DFT results

Q: What does r2SCAN+rVV10 give for a polar o-phase (Pca21) ZrO2 (111) film with 6 layers of metal ions and vacuum on both sides (Ps ∥ c, 1×2, 2 OH⁻ added on the face the polarization points toward and 2 H⁺ on the opposite face, 1 Si for Zr per 92 Å² cell, dopants in the middle of the film) (remark: not checked against measurements)?
A: The mean effective coordination number of Si is 4.3, the mean bond length of Si is 1.736 Å, the mean Bader charge of Si is 3.18 e and the mean change in the bond vectors far from the dopants is 0.05 Å.